First-principles data

- orthorhombic Ag5S [Cmmm]: DFT-r2SCAN avg. Im ε_inter for λ from 800 to 2500 nm 12
- tetragonal HfPt5As [P4/mmm]: DFT-r2SCAN avg. Im ε_inter for λ from 800 to 2500 nm 36
- monoclinic Sc8P3S4 [C2/m]: DFT-r2SCAN avg. Im ε_inter for λ from 800 to 2500 nm 26
- tetragonal Ti3Co2Ga [P4/mmm]: DFT-r2SCAN avg. Im ε_inter for λ from 800 to 2500 nm 30
- tetragonal NbRuPtGa [I-4m2]: DFT-r2SCAN avg. Im ε_inter for λ from 800 to 2500 nm 40
- hexagonal Ti5Si3O [P63/mcm]: DFT-r2SCAN avg. Im ε_inter for λ from 800 to 2500 nm 34
- hexagonal HoPtSn [P-62m]: DFT-r2SCAN avg. Im ε_inter for λ from 800 to 2500 nm 16
- tetragonal Sr2MgAg3Bi4 [P-4m2]: r2SCAN+rVV10 avg. Im ε_inter for λ from 800 to 2500 nm 9.5
- tetragonal La2Ni3GaGe4 [P-4m2]: DFT-r2SCAN avg. Im ε_inter for λ from 800 to 2500 nm 25
- tetragonal NbRh5In4 [P4/mmm]: DFT-r2SCAN avg. Im ε_inter for λ from 800 to 2500 nm 32
- cubic La4O3N [Pm-3m]: DFT-r2SCAN avg. Im ε_inter for λ from 800 to 2500 nm 2.5
- HfTiN [P3m1]: DFT-r2SCAN avg. Im ε_inter for λ from 800 to 2500 nm 21
- tetragonal HfCuP2 [P4/nmm]: DFT-r2SCAN avg. Im ε_inter for λ from 800 to 2500 nm 17
- monoclinic Sc3Ga4Al2 [C2/m]: DFT-r2SCAN avg. Im ε_inter for λ from 800 to 2500 nm 35
- monoclinic Ni4Cu2Si7 [C2/m]: DFT-r2SCAN avg. Im ε_inter for λ from 800 to 2500 nm 32
- monoclinic Zr2ZnSb [P21/m]: DFT-r2SCAN avg. Im ε_inter for λ from 800 to 2500 nm 23
- rhombohedral Sr3Rh7Sn2 [R-3m]: DFT-r2SCAN avg. Im ε_inter for λ from 800 to 2500 nm 51
- monoclinic MgPdP [P21/m]: DFT-r2SCAN avg. Im ε_inter for λ from 800 to 2500 nm 24
- orthorhombic La2GaSi [Amm2]: DFT-r2SCAN avg. Im ε_inter for λ from 800 to 2500 nm 18
- YNiSn2 [Cmcm]: DFT-r2SCAN avg. Im ε_inter for λ from 800 to 2500 nm 22
- orthorhombic MnPt2 [Cmcm]: DFT-r2SCAN avg. Im ε_inter for λ from 800 to 2500 nm 45
- orthorhombic Zr2Tc [Cmcm]: DFT-r2SCAN avg. Im ε_inter for λ from 800 to 2500 nm 35
- BaSrPtZn [R3m]: r2SCAN+rVV10 avg. Im ε_inter for λ from 800 to 2500 nm 34
- orthorhombic LaScPt2 [Amm2]: DFT-r2SCAN avg. Im ε_inter for λ from 800 to 2500 nm 28